formula, space group, case, functional, remark, result
amorphous HfO₂ with 6.7 OH groups/nm², -, "surface O atom (bonded to Hf, and to C of the adsorbate; accepting an H bond from O; 1.7 Å below the adsorbate-free surface's top heavy atom) beside intact adsorbed CF3COOH, adsorbate coverage of 0.84 per nm²", r2SCAN on r2SCAN+rVV10 geometries, "one small patch, and a learned potential made the glass; at best metastable, as a reacted form is lower; a bond of the surface opens", "ground-state QTAIM charge of O -1.25 e; Bader charge on O in the core-hole state, including the charge of the hole -0.73 e"
(101)-oriented α-cristobalite SiO₂ with a single-silanol surface concentration of 4.9 × 10¹⁴ cm⁻², -, "surface O atom (bonded to H and Si, and to Zr of the adsorbate; 0.1 Å above the adsorbate-free surface's top heavy atom) beside the adsorbed product of the step O-H* + Zr(NEtMe)4 → O-Zr(NEtMe)3* + HNEtMe, adsorbate coverage of 0.61 per nm²", r2SCAN on r2SCAN+rVV10 geometries, the product may have lower forms, "ground-state QTAIM charge of O -1.47 e; Bader charge on O in the core-hole state, including the charge of the hole -0.89 e"
m-zirconia, -, "H–F defect pair (Hᵢ–F_{O}), q = 0, 3-fold coordinated O site, host O–Zr bond lengths 2.05–2.16 Å", r2SCAN meta-GGA, -, "Bader atomic charge at a single O site (distance to defect centre: 2.8 Å) -1.36 e; O Bader charge (mean of 2 atoms, 2.9 Å from defect centre) -1.31 e; Bader atomic charge at a single O site (distance to defect centre: 3.0 Å) -1.31 e; Bader atomic charge at a single Zr site (distance to defect centre: 3.0 Å) 2.61 e; Bader atomic charge at a single Zr site (distance to defect centre: 3.1 Å) 2.65 e; Bader atomic charge at a single O site (distance to defect centre: 3.2 Å) -1.35 e"
disilicon dinitride oxide, "Cmc2₁, orthorhombic", "vacancy–O defect pair (VSi–ON), charge -1, atom: O with 2 Si at 1.62 to 1.63 Å, part of the defect", r2SCAN meta-GGA, -, O Bader charge q (ground state) -1.62 e; O Bader charge variation ΔQ with respect to the perfect lattice 0.02 e